{"formula": "isolated slab with 8 metal-atom layers built from bulk ferroelectric Pca21 Hf₀.₅Zr₀.₅O₂ in the (101) orientation", "case": "polar axis c, Hf and Zr in alternate planes, in-plane lattice relaxed, with areas as cut, with 1 × (OH⁻ added on the positive face and H⁺ added on the negative face) per 37 Å² cell", "xc": "r2SCAN+rVV10", "remark": "not checked against measurements; rough, as the bare film leaves this phase", "energy change from the bare film (per pair of charges put on the faces, taking up H2O, negative if favorable) [eV]": -0.416}
{"formula": "isolated slab with 6 metal-atom layers built from bulk ferroelectric Pca21 HfO₂ in the (001) orientation", "case": "polar axis c, with 2 NH3 taken up on each face per 26 Å² cell, faces named by its polarization as cut", "xc": "r2SCAN on r2SCAN+rVV10 geometries", "remark": "not checked against measurements; the film left that phase as it relaxed, and what it became depends on the search; rough, as the bare film leaves this phase", "energy change from the bare film (per NH3 taken up, negative if favorable) [eV]": -0.851}
{"formula": "T-phase (P42/nmc) ZrO₂ (001) film with 6 layers of metal ions and vacuum on both sides", "case": "indexed on a 3.6 × 3.6 × 5.2 Å cell, with 1 H2O taken up on each face per 26 Å² cell", "xc": "r2SCAN+rVV10", "remark": "this method missed its lab check; the film left that phase as it relaxed, and what it became depends on the search", "energy change from the bare film (per H2O taken up, negative if favorable) [eV]": -1.981}